Q: What does LAK on r²SCAN geometries give for a Zn atom (bonded to 4 O at 1.95 to 2.00 Å) in amorphous In-Zn oxide (In:Zn = 1:3) (defect-free, quenched sample 2) (remark: such values missed their lab check; a learned potential made the glass)?
A: The zinc-67 quadrupolar coupling C_Q is -12.8 MHz.

Task: estimate the HSE06 on r²SCAN geometries result for a Zn atom (bonded to 4 O; 2.52 Å from the defect) at interstitial H (charge -1; as a hydroxyl; nearest metals Zn at 2.5 Å, Zn at 2.6 Å, Zn at 2.6 Å, In at 2.9 Å and In at 2.9 Å) in amorphous 5:1:3 indium-gallium-zinc oxide (remark: such values missed their lab check; a learned potential made the glass; metals trap two of the electrons, and in HSE06 such forms are almost never as stable as charge +1; includes a lasting rearrangement of the glass).
Answer: zinc-67 quadrupolar coupling C_Q 21.2 MHz

Q: What does HSE06 on r²SCAN geometries give for a Zn atom (bonded to 5 O; 3.77 Å from the defect) at an O vacancy (charge +2; the missing O was bonded to 2 In and 2 Zn; nearest metals In at 2.2 Å, Zn at 2.3 Å, Zn at 2.4 Å, In at 2.5 Å and In at 3.4 Å) in amorphous 4:2:3 indium-gallium-zinc oxide (remark: such values missed their lab check; a learned potential made the glass; the sign means little, as η is near 1)?
A: The zinc-67 quadrupolar coupling C_Q is -13.2 MHz.

Task: estimate the HSE06 on r²SCAN geometries result for a Zn atom (bonded to 5 O at 1.99 to 2.21 Å) in InGaZnO₄ in the amorphous phase (pristine structure from quench run 5) (remark: such values missed their lab check; a learned potential made the glass).
Answer: zinc-67 quadrupolar coupling C_Q 19.5 MHz

Task: estimate the HSE06 on r²SCAN geometries result for a Zn atom (with a share of the trapped electrons; neighbours O at 1.94, 1.96 and 2.16 Å; nearest metal Zn at 2.53 Å; 2.77 Å from the defect) at interstitial H (charge -1; as a hydroxyl; nearest metals Ga at 2.5 Å, Zn at 2.8 Å, In at 2.9 Å, Ga at 3.0 Å and Zn at 3.3 Å) in amorphous In-Ga-Zn oxide (In:Ga:Zn = 1:1:2) (remark: such values missed their lab check; a learned potential made the glass; metals trap two of the electrons, and in HSE06 such forms are almost never as stable as charge +1; includes a lasting rearrangement of the glass).
Answer: zinc-67 quadrupolar coupling C_Q 23.3 MHz and quadrupole asymmetry parameter η 0.76

Q: What does HSE06 on r²SCAN geometries give for a Zn atom (bonded to 4 O; 3.54 Å from the defect) at an O vacancy holding one H (charge +1; as H on metal; the missing O was bonded to 1 In, 1 Ga and 1 Zn; nearest metals Ga at 2.0 Å, Zn at 2.3 Å, In at 2.7 Å, Zn at 3.3 Å and Zn at 3.5 Å) in amorphous 1:3:6 indium-gallium-zinc oxide (remark: such values missed their lab check; a learned potential made the glass; includes a lasting rearrangement of the glass)?
A: The zinc-67 quadrupolar coupling C_Q is 22.4 MHz.

Q: What does LAK on r²SCAN geometries give for a Zn atom (bonded to 4 O; 2.46 Å from the defect) at an O vacancy holding two H (charge +2; as one H on metal and a hydroxyl; the missing O was bonded to 1 In, 2 Ga and 1 Zn; nearest metals Zn at 1.8 Å, In at 2.0 Å, Ga at 2.4 Å, Ga at 2.8 Å and Ga at 3.2 Å) in amorphous 1:2:1 indium-gallium-zinc oxide (remark: such values missed their lab check; a learned potential made the glass; includes a lasting rearrangement of the glass; the sign means little, as η is near 1)?
A: The zinc-67 quadrupolar coupling C_Q is 12.7 MHz.

Task: estimate the LAK on r²SCAN geometries result for a Zn atom (bonded to 4 O; 3.72 Å from the defect) at an O vacancy (charge +2; the missing O was bonded to 1 In, 1 Ga and 1 Zn; nearest metals Zn at 2.4 Å, In at 2.9 Å, Ga at 3.2 Å, Ga at 3.3 Å and Ga at 3.4 Å) in amorphous 1:3:2 indium-gallium-zinc oxide (remark: such values missed their lab check; a learned potential made the glass; the sign means little, as η is near 1).
Answer: zinc-67 quadrupolar coupling C_Q -12.7 MHz

Q: What does r²SCAN give for a Zn atom (bonded to 3 O; to 4 O without the defect; 3.24 Å from the defect) at interstitial H (charge -1; as a hydroxyl; nearest metals Zn at 2.3 Å, Zn at 2.4 Å, In at 2.7 Å, In at 2.7 Å and In at 3.1 Å) in amorphous 5:1:6 indium-gallium-zinc oxide (remark: such values missed their lab check; a learned potential made the glass; metals trap two of the electrons, and in HSE06 such forms are almost never as stable as charge +1; includes a lasting rearrangement of the glass)?
A: The zinc-67 quadrupolar coupling C_Q is 19.1 MHz and the quadrupole asymmetry parameter η is 0.81.

Q: What does r²SCAN give for a Zn atom (bonded to 4 O; 3.88 Å from the defect) at an O vacancy (charge 0; the missing O was bonded to 4 In; nearest metals In at 1.7 Å, In at 1.9 Å, In at 2.4 Å, In at 2.7 Å and In at 3.6 Å) in amorphous In-Ga-Zn oxide (In:Ga:Zn = 2:1:1) (remark: such values missed their lab check; a learned potential made the glass)?
A: The zinc-67 quadrupolar coupling C_Q is -14.7 MHz and the quadrupole asymmetry parameter η is 0.66.

Q: What does LAK on r²SCAN geometries give for a Zn atom (bonded to 5 O; to 4 O without the defect; 2.65 Å from the defect) at interstitial H (charge -1; as a hydroxyl; nearest metals Zn at 2.5 Å, Zn at 2.6 Å, In at 2.7 Å, In at 2.8 Å and Zn at 2.9 Å) in amorphous 1:1:4 indium-gallium-zinc oxide (remark: such values missed their lab check; a learned potential made the glass; it may ionize in a larger cell; metals trap two of the electrons, and in HSE06 such forms are almost never as stable as charge +1)?
A: The zinc-67 quadrupolar coupling C_Q is -22.6 MHz.

Task: estimate the LAK on r²SCAN geometries result for a Zn atom (bonded to 4 O at 1.90 to 2.10 Å) in gallium zinc oxide (amorphous, 1 Ga per 5 Zn) (pristine structure from quench run 1) (remark: such values missed their lab check; a learned potential made the glass).
Answer: zinc-67 quadrupolar coupling C_Q 38.5 MHz